Computed values

According to optB86b-vdW on r2SCAN geometries, In diffusion via vacancies in cubic Al2Pt in Fm-3m (replacing aluminum, with an aluminum-site vacancy as its partner) (remark: the same calculation in r2SCAN missed its lab check) has a diffusion activation energy at constant vacancy concentration of 0.72 eV.

At the optB86b-vdW on r2SCAN geometries level, Ir migration by the vacancy mechanism in NbN in P-6m2 (on N's site, paired with a vacancy of N) (remark: the same calculation in r2SCAN missed its lab check) shows a diffusion activation energy at constant vacancy concentration of 2.19 eV.

At the r2SCAN meta-GGA level, Si migration by the vacancy mechanism in V2N in P-31m (on V's site, paired with a vacancy of V) (remark: this method missed its lab check) shows a diffusion activation energy at constant vacancy concentration of 2.09 eV.

According to PBEsol on r2SCAN geometries, Bi diffusion via vacancies in hexagonal MoC in P-6m2 (replacing molybdenum, with a molybdenum-site vacancy as its partner) (remark: the same calculation in r2SCAN missed its lab check) has a diffusion activation energy at constant vacancy concentration of 2.38 eV.

According to PBEsol on r2SCAN geometries, Ag migration by the vacancy mechanism in ZrB2 in P6/mmm (on Zr's site, paired with a vacancy of Zr) (remark: the same calculation in r2SCAN missed its lab check; may not be converged with the cell's size) has a diffusion activation energy at constant vacancy concentration of 4.76 eV.

At the PBEsol on r2SCAN geometries level, Mn diffusion via vacancies in cubic AlMo3 in Pm-3n (replacing molybdenum, with a molybdenum-site vacancy as its partner) (remark: the same calculation in r2SCAN missed its lab check; an upper bound) shows a diffusion activation energy at constant vacancy concentration of 2.99 eV.

At the PBEsol on r2SCAN geometries level, Co diffusion via vacancies in cubic HfC in Fm-3m (replacing hafnium, with a hafnium-site vacancy as its partner) (remark: the same calculation in r2SCAN missed its lab check; a lower path may be missing) shows a diffusion activation energy at constant vacancy concentration of 2.28 eV.

At the RPBE on r2SCAN geometries level, Sn migration by the vacancy mechanism in TaSi2 in P6222 (on Si's site, paired with a vacancy of Si) (remark: the same calculation in r2SCAN missed its lab check) shows a diffusion activation energy at constant vacancy concentration of 0.54 eV.

According to PBEsol on r2SCAN geometries, Al migration by the vacancy mechanism in TiSi in Pnma (on Si's site, paired with a vacancy of Si, axes b < c < a) (remark: the same calculation in r2SCAN missed its lab check) has a diffusion activation energy at constant vacancy concentration of 2.92 eV.

According to r2SCAN meta-GGA, W diffusion via vacancies in hexagonal TaN in P-62m (replacing tantalum, with a tantalum-site vacancy as its partner) (remark: this method missed its lab check; may not be converged with the cell's size; a lower path may be missing) has a diffusion activation energy at constant vacancy concentration of 3.95 eV.

At the optB86b-vdW on r2SCAN geometries level, Sb migration by the vacancy mechanism in TiAlN2 in I41/amd (an ordered alloy, on N's site, paired with a vacancy of N) (remark: the same calculation in r2SCAN missed its lab check) shows a diffusion activation energy at constant vacancy concentration of 2.47 eV.

According to r2SCAN meta-GGA, Ta diffusion via vacancies in tetragonal Ti2CN in I4_1/amd (atomically ordered alloy, impurity substituting for titanium and paired with a vacant titanium site) (remark: this method missed its lab check) has a diffusion activation energy at constant vacancy concentration of 4.67 eV.

At the RPBE on r2SCAN geometries level, Zn diffusion via vacancies in cubic NbC in Fm-3m (replacing niobium, with a niobium-site vacancy as its partner) (remark: the same calculation in r2SCAN missed its lab check; the ideal crystal is unstable in this method) shows a diffusion activation energy at constant vacancy concentration of 4.09 eV.

At the r2SCAN meta-GGA level, La diffusion via vacancies in tetragonal Ti2N in P4_2/mnm (replacing titanium, with a titanium-site vacancy as its partner) (remark: this method missed its lab check) shows a diffusion activation energy at constant vacancy concentration of 1.67 eV.

At the optB86b-vdW on r2SCAN geometries level, Ag migration by the vacancy mechanism in RuSi in Pm-3m (on Si's site, paired with a vacancy of Si) (remark: the same calculation in r2SCAN missed its lab check; may not be converged with the cell's size) shows a diffusion activation energy at constant vacancy concentration of 2.39 eV.

According to r2SCAN meta-GGA, Ge migration by the vacancy mechanism in TiC in Fm-3m (on C's site, paired with a vacancy of C) (remark: this method missed its lab check) has a diffusion activation energy at constant vacancy concentration of 2.55 eV.

At the PBEsol on r2SCAN geometries level, Li diffusion via vacancies in cubic AlOs in Pm-3m (replacing osmium, with an osmium-site vacancy as its partner) (remark: the same calculation in r2SCAN missed its lab check; an upper bound) shows a diffusion activation energy at constant vacancy concentration of 2.75 eV.

According to r2SCAN meta-GGA, Na diffusion via vacancies in trigonal W2C in P-31m (replacing tungsten, with a tungsten-site vacancy as its partner) (remark: this method missed its lab check) has a diffusion activation energy at constant vacancy concentration of 3.16 eV.

According to RPBE on r2SCAN geometries, Os diffusion via vacancies in cubic CoSi2 in Fm-3m (replacing cobalt, with a cobalt-site vacancy as its partner) (remark: the same calculation in r2SCAN missed its lab check; an upper bound) has a diffusion activation energy at constant vacancy concentration of 1.87 eV.

At the RPBE on r2SCAN geometries level, Bi diffusion via vacancies in cubic AlSc in Pm-3m (replacing aluminum, with an aluminum-site vacancy as its partner) (remark: the same calculation in r2SCAN missed its lab check; the whole cell distorts, so it may depend on the cell's size; an upper bound) shows a diffusion activation energy at constant vacancy concentration of 2.03 eV.

According to r2SCAN meta-GGA, Cr diffusion via vacancies in cubic AlRh in Pm-3m (replacing rhodium, with a rhodium-site vacancy as its partner) (remark: this method missed its lab check; an upper bound) has a diffusion activation energy at constant vacancy concentration of 3.55 eV.

At the PBEsol on r2SCAN geometries level, Pd migration by the vacancy mechanism in ZrSi2 in Cmcm (on Si's site, paired with a vacancy of Si, axes c < a < b) (remark: the same calculation in r2SCAN missed its lab check) shows a diffusion activation energy at constant vacancy concentration of 1.71 eV.

According to PBEsol on r2SCAN geometries, Co diffusion via vacancies in orthorhombic TiSi2 in Fddd (starting from an Co_Si–V_Si pair, whose minimum-energy arrangement puts Co on the Ti sublattice, with a < b < c) (remark: the same calculation in r2SCAN missed its lab check; an upper bound) has a diffusion activation energy at constant vacancy concentration of 0.27 eV.

According to RPBE on r2SCAN geometries, K diffusion via vacancies in hexagonal AlTi2N in P6_3/mmc (replacing aluminum, with an aluminum-site vacancy as its partner) (remark: the same calculation in r2SCAN missed its lab check) has a diffusion activation energy at constant vacancy concentration of 0.33 eV.